First-principles data

- Pb3GeO in Imma: DFT-PBEsol (remark: doubtful) DOS near E_F (about ±0.2 eV) 0.238 states/eV per atom
- I6Mo in R-3, #148, under 8 GPa pressure: DFT (LDA) DOS near E_F (about ±0.2 eV) 0.565 states/eV per atom
- AlCuGa in P4/nmm, #129: DFT-PBEsol DOS near E_F (about ±0.2 eV) 0.284 states/eV per atom, Voigt–Reuss–Hill shear modulus 49.72 GPa, Young's modulus (Voigt–Reuss–Hill average) 127.7 GPa, direction-averaged Drude plasma frequency 7.891 eV, in-plane Drude plasma frequency 8.041 eV, c-axis Drude plasma frequency 7.583 eV
- FeTi3 in Immm, #71: r²SCAN+rVV10 DOS near E_F (about ±0.2 eV) 0.962 states/eV per atom, average Fermi velocity 2.420 10⁵ m/s
- Zn4SnSb in P4/mmm: vdW-DF2 (remark: doubtful) DOS near E_F (about ±0.2 eV) 0.437 states/eV per atom
- Au3In4 in Cmmm: OFR2 DOS near E_F (about ±0.2 eV) 0.363 states/eV per atom
- GaNiPt2 in P4/mmm, #123, sheared by +4.5% between the [001] and [100] axes: HSE12s (remark: doubtful: the cells may be in different spin or electronic states, so their differences needn't come from the stated change) DOS near E_F (about ±0.2 eV) 0.205 states/eV per atom, degree of spin polarisation around E_F -21.77 %, largest atomic spin magnetic moment 1.605 μ_B, strain energy E_s -19.49 meV per atom
- TiMoS3Se in Cm, on the lattice of TiZrS3Se: DFT-HSE06 DOS near E_F (about ±0.2 eV) 0.135 states/eV per atom, degree of spin polarisation around E_F 99.24 %, largest atomic spin magnetic moment 1.666 μ_B
- CuRh2Si2 in P4/mbm, #127: DFT (LDA) DOS near E_F (about ±0.2 eV) 0.211 states/eV per atom
- Fe3PtPd2 in Cmmm: DFT-HSE06 (remark: doubtful: it relaxed to a cell whose proportions differ from the given one's by over 8%) DOS near E_F (about ±0.2 eV) 0.319 states/eV per atom, degree of spin polarisation around E_F -42.88 %, largest atomic spin magnetic moment 3.600 μ_B
- CaPt2TiZr in I-4m2, #119: r²SCAN+SOC DOS near E_F (about ±0.2 eV) 0.525 states/eV per atom
- TaP in Cmcm: DFT (LDA) DOS near E_F (about ±0.2 eV) 0.423 states/eV per atom, average Fermi velocity 5.196 10⁵ m/s